Computed values

Crystal, System, Method, Remark, Shortest Rb–X distance (X = any atom) [Å]
interstitially incorporated Rb in amorphous SiO2, "charge state q = +1, lowest-energy site per supercell, averaged over supercells", r2SCAN meta-GGA, this method missed its lab check; a learned potential made the glass, 2.94